- triclinic Ba2 La1 O6 Ru1 (P-1), Zr_Ru defect, 1 out of 4: r2SCAN+rVV10 (remark: not the ground state) total spin magnetic moment of the cell 8 μB, largest local magnetic moment (spin contribution) 1.626 μB
- rhombohedral La6 O12 U1 (R-3), neutral V_La defect, relative to the pure elements, supercell of 38 atoms: HSE (remark: doubtful: it includes the strain energy of another functional's geometry) formation enthalpy 14.58 eV
- trigonal Ge7 Sn5 (P3), In_Ge defect (next to 4 Sn), 1 out of 21: HSE near-Fermi-level density of states (DOS, window half-width ≈ 0.4 eV) 0.101 states/eV per atom
- hexagonal As1 C2 Hf4 Sn1 (P-6m2), neutral Sn_i defect, supercell of 32 atoms: MS0 (remark: doubtful: the average over energy may be far from the value at the Fermi level itself, and can even change the other way) near-Fermi-level density of states (DOS, window half-width ≈ 0.4 eV) 0.341 states/eV per atom
- hexagonal Ag1 As2 Au1 Ca2 (P-6m2): rev-vdW-DF2 near-Fermi-level density of states (DOS, window half-width ≈ 0.2 eV) 0.047 states/eV per atom
- orthorhombic Ag1 La2 Si3 (Fmmm), Y_La defect (next to 4 Ag and 8 Si), 1 out of 8: GGA-PBEsol substitution energy E_sub 0.16 eV
- W2TiSiC4 (P3m1), Ge substituting for C (next to 4 W), 1 in 16: HSE substitution energy E_sub 1.76 eV
- In1 Pd1 Ti1, film, in (10-10) orientation,, approx. thickness 8 Å, Zn instead of the outermost In: GGA-PBEsol mean nearest-neighbour distance 2.578 Å, out-of-plane distance between the outermost atoms 6.589 Å, substituent–host NN distance in the slab 2.537 Å
- monoclinic Cr1 Ga1 Se3 (P21/m): HSE mh* (harmonic average over directions) 0.487 mₑ, largest local magnetic moment (spin contribution) 3.144 μB
- hexagonal Cu2 Mg1 Sc1 (P63/mmc): PET-OMat-S (machine-learned potential) lowest optical-branch frequency at the BZ center (negative for an imaginary mode) 96.73 1/cm
- trigonal Ge1 Pd2 (P31m), As_Pd defect (11-fold site), 1 out of 18: LDA near-Fermi-level density of states (DOS, window half-width ≈ 0.4 eV) 0.245 states/eV per atom
- triclinic Ag1 Co4 Ru3 (P1): GGA-PBEsol lattice parameter along the a axis 2.647 Å, b lattice parameter 5.006 Å, unit cell dimension c 7.861 Å, crystallographic density Dx 10.87 g/cm³, mean nearest-neighbour distance 2.472 Å, mean bond length at the Ag site for 12-fold coordination 2.681 Å
- monoclinic Au4 Pd3 Sc2(100) surface (C2/m), slab thickness = 8.6 Å: BLYP near-Fermi-level density of states (DOS, window half-width ≈ 0.2 eV) 0.590 states/eV per atom
- Ca2CdI6 (P-31m): r2SCAN+D3(BJ) lattice parameter along the a axis 7.620 Å, unit cell dimension c 7.012 Å
- orthorhombic Na2 O4 Pd3 (Immm), neutral V_O defect, relative to the pure elements, supercell of 36 atoms: WC (remark: doubtful: it includes the strain energy of another functional's geometry) formation enthalpy 2.96 eV
- cubic Ni1 Pb1 Th1(110) surface (F-43m), slab thickness = 9.3 Å: HSEsol+SOC calculated direct gap Eg,dir 0.239 eV
- monoclinic Ga4 Ge4 S1 Te3 (Pm): r2SCAN+D3(BJ) electron band mass 0.17 mₑ
- half-Heusler TiIrAs(110) surface, slab thickness = 10.4 Å: r²SCAN ionization potential 4.24 eV
- rhombohedral Ag3 Au1 In1(11-20) surface (R3m), slab thickness = 10.4 Å: SevenNet-l3i5 (machine-learned potential) surface energy σ 0.58 J/m2
- orthorhombic Mo1 S1 Se3 W1 (Pmm2), neutral Mo_Se defect (site 2 of 3), supercell of 48 atoms: LDA (remark: doubtful) calculated width of the largest electronic gap close to EF 0.343 eV
- tetragonal Mo2 Ru1 Ti2(110) surface (I4/mmm), slab thickness = 6.5 Å: r²SCAN vacuum work function 4.52 eV
- tetragonal Ga1 La3 O1(110) surface (P4/mmm), slab thickness = 10.7 Å: GGA-PBEsol vacuum work function 2.84 eV
- tetragonal Pd8 Sn1(110) surface (I4/mmm), slab thickness = 11.7 Å: LDA near-Fermi-level density of states (DOS, window half-width ≈ 0.2 eV) 1.148 states/eV per atom
- tetragonal C2 Cu1 Na1 (P4/mmm): MACE-MPA-0 (machine-learned potential) (remark: without LO-TO splitting) highest phonon wavenumber at q = 0 (without LO–TO splitting) 1886 1/cm